Simulation summary

Calculations on the recoil ejection of GeCl from the surface of Ge(100)-(2×1):Cl with one Cl per dimer Ge atom (kick 50° from the outward normal at a random open azimuth to the group GeCl as a whole, which has 3 Ge-Ge bonds to the surface and whose Ge lies 2.03 Å below the highest atom, 1.28 nm² cell at 0 K, one trajectory after a recoil of 10.4 eV) with r²SCAN molecular dynamics yield a force pulling the GeCl back (at 19.91 fs) of 1.72 eV/Å, a force pulling the GeCl back (at 40.08 fs) of 0.68 eV/Å, a force pulling the GeCl back (at 61.48 fs) of -0.17 eV/Å, a force pulling the GeCl back (at 84.84 fs) of -0.09 eV/Å, a force pulling the GeCl back (at 106.15 fs) of 0.19 eV/Å and a force pulling the GeCl back (at 126.77 fs) of 0.40 eV/Å.